compound  case  theory  remark  result
the gas-phase silylation SiH2Cl2 + SiH4 → SiH3SiH2Cl + HCl  -  PW6B95-D3(BJ)//ωB97X-D3(BJ)  not checked against measurements  enthalpy of activation at 298 K (singlet pathway, from separated reactants) 220.4 kJ mol⁻¹
an isolated pair of neutral Ar and Se atoms  lowest electronic state found  scalar-relativistic r²SCAN  -  energy of the second-lowest electron configuration found relative to the lowest at r = 0.25 Å 0.07 eV; energy of the second-lowest electron configuration found relative to the lowest at r = 0.3 Å 0.96 eV; energy of the second-lowest electron configuration found relative to the lowest at r = 0.35 Å 0.97 eV; energy of the second-lowest electron configuration found relative to the lowest at r = 0.4 Å 0.38 eV; energy of the second-lowest electron configuration found relative to the lowest at r = 0.45 Å 0.03 eV; energy of the second-lowest electron configuration found relative to the lowest at r = 0.7 Å 0.85 eV
O interstitial in a TaC(001)/monoclinic HfO₂(001)/TaC(001) stack  2.6 Å from the outermost atomic plane of the electrode at interface 1, 7.5×10¹³ cm⁻²  LAK  one site in one model; the defect moves or rebonds away from this site; includes a wider rearrangement of the stack; not checked against measurements  E_form (EF = electrode Fermi level, μ referenced to molecular O₂) -4.20 eV
HCl/Ni(100), clean surface  coverage 1.04 × 10¹⁴ cm⁻², molecular state  r²SCAN+rVV10  this method missed its lab check; at best metastable, as a reacted form is lower in r2SCAN+rVV10  ΔE_ads (negative means binding) -0.47 eV
Ti(OiPr)4 adsorbed on Ge(100)-(2×1), with one H on each dimer atom  coverage 0.39 × 10¹⁴ cm⁻², molecular state  rev-vdW-DF2//r²SCAN+rVV10  not checked against measurements  ΔE_ads (negative means binding) -0.66 eV
gaseous OF2⁺  doublet, cation of: oxygen difluoride  ωB97X-D3(BJ)  -  ZPVE 0.178 eV
the aqueous cleavage of the Si-N bond of Si(NH2)F2-N(SiH3)2 (a cluster model of silicon nitride) by F⁻  3 further explicit waters, etchant at 1 mol/L, associative path  r²SCAN-D4/SMD//B3LYP-D4  this method missed its lab check  Gibbs free energy of TS4 (Si–N cleavage and H transfer) relative to the separated reactants at 25 °C 17.9 kJ mol⁻¹; ΔGPC relative to isolated reactants (T = 25 °C) -38.5 kJ mol⁻¹
clean monoclinic HfO₂(1̄11)  ordered monolayer of the amine C10H6F17N (R-NH2 → RNH2*, R = 1H,1H,2H,2H-perfluorodecyl), grafting density 3.44 molecules/nm², 3 per simulation cell  r²SCAN+rVV10 on rev-vdW-DF2 geometries  not checked against measurements  average reaction energy per adsorbate (uncoated surface and gas as reference, negative = favourable) -2.12 eV
the gas-phase dissociative electron attachment e⁻ + BCl2(NMe2) → BCl(NMe2)⁻ + Cl  -  PBE0-D3(BJ)//ωB97X-D3(BJ)  not checked against measurements  thermochemical threshold Eth(0 K) 4.68 eV
hexagonal La₂O₃  O vacancy, oxygen site having 6 lanthanum neighbours, mean distance 2.73 Å, excess of spin-up over spin-down worth 0 μB at charge +2 and 1 μB at charge +1, charge +2 relaxed to a metastable form  DD-r²SCAN  -  ΔQ (+2/+1) 4.05 amu^½ Å; largest shift in atomic position between the relaxed +2 and +1 charge states 0.23 angstrom
3C-GaP  interstitial Ga, charge +2, spin 1/2, about Td symmetry, nucleus: Ga with 4 P at 2.34 to 2.45 Å, 4.86 Å from the atom with the most spin, mean of 4 alike  HSE06 hybrid DFT  -  net unpaired spin inside the atomic Voronoi polyhedron 0.055 electrons; integrated s spin density inside the atomic PAW sphere 0.012 electrons; site-projected net spin of p character (PAW sphere) 0.042 electrons; integrated d spin density inside the atomic PAW sphere 0.002 electrons
lone Ag adatom at a step of Cu(100) whose edge runs along a close-packed row  -  transition-state theory on RPBE with r²SCAN+rVV10's prefactor  the same calculation in r2SCAN+rVV10 missed its lab check on barriers; the prefactor is assumed, and may be tenfold off  exchange-mediated step-descent rate per path, 25 °C 4.7 s⁻¹; exchange-mediated step-descent rate per path, 100 °C 1100 s⁻¹; exchange-mediated step-descent rate per path, 250 °C 500000 s⁻¹; exchange-mediated step-descent rate per path, 400 °C 1.5e+07 s⁻¹
gaseous Ga(O)Me⁻  doublet, anion of: methyloxogallium  ωB97X-D3(BJ)  -  r(Ga-O) 1.715 angstrom; r(Ga-C) 2.052 angstrom; C–Ga–O angle 126 deg
wurtzite GaN with 33.3% Sc on the cation sublattice, the Sc atoms filling neighboring basal planes in turn  relaxed lattice, Ga₃₂Sc₁₆N₄₈ simulation cell  r²SCAN+rVV10  not checked against measurements  kt² 3.1 %
a free-standing (111) film of 5 cation layers cut from monoclinic (P21/c) Hf0.5Zr0.5O2  Hf and Zr in alternate planes, with 3 NH3 taken up on each face per 49 Å² cell  r²SCAN+rVV10  not checked against measurements; sensitive to the arrangement of H; the k-mesh can miss a band edge  IP (surface with the higher vacuum level) 4.71 eV; ionisation energy on the lower-vacuum-level side 4.12 eV; electron affinity χ on the side with the higher vacuum level 1.22 eV; lower-vacuum-level-side electron affinity 0.62 eV; calculated band-gap energy (counting any surface states) 3.49 eV
monoclinic ZrO₂  Rh-for-Zr substitution, total magnetic moment 0 μB for q = -1 and 1 μB for q = -2  HISS + one-dimensional multiphonon theory with HSE06 coupling  one charge is never the lowest (negative U); such values missed their lab check badly, and real capture can be far faster  direct multiphonon electron capture cross-section at room temperature, charge state -1 3.6e-17 cm²